Calculated properties

According to ωB97M-V/SMD//B3LYP-D4, the second transition state in the aqueous cleavage of the Y-O bond of YF2(H2O)-OY(OH)2(H2O) (a cluster model of Y2O3) by H2O2 (keeping its O-O bond) (3 further explicit waters, etchant at 1 mol/L, a path on which the metal first binds the new group; at this point: H transfer) has a Y-O Wiberg bond order (bond to the leaving group) of 0.41, an intrinsic atomic orbital charge on the central Y of 1.47 e and an intrinsic atomic orbital charge on the leaving O of -0.85 e.

According to ωB97M-V/SMD//B3LYP-D4, the second transition state in the aqueous cleavage of the Y-O bond of Y(OH)2(H2O)-OSi(OH)3 (a cluster model of a silicate of Y) by F⁻ (3 further explicit waters, etchant at 1 mol/L, a path on which the metal first binds the new group; at this point: Y-O breaks) has a Y-O Wiberg bond order (bond to the leaving group) of 0.10, an intrinsic atomic orbital charge on the central Y of 1.42 e and an intrinsic atomic orbital charge on the leaving O of -1.05 e.